Calculated properties

r2SCAN+rVV10 predicts that H<sub>2</sub>O<sub>2</sub> adsorbed on the bare (110) facet of Ta (coverage 0.81 per nm², reacted: split into 2 × OH (on Ta), 1 O-O bond opened) has a nonlocal vdW term of the adsorption energy of -0.26 eV.

r2SCAN+rVV10 predicts that adsorbed PCl<sub>3</sub> on the distorted bare c-TaN(100) surface (coverage 0.65 per nm², reacted: split into P (on N and Ta) and 3 × Cl (on Ta), 3 P-Cl bonds opened) (remark: the thin slab distorts; the surface is metastable, as it has a lower form) has a nonlocal vdW term of the adsorption energy of -0.52 eV.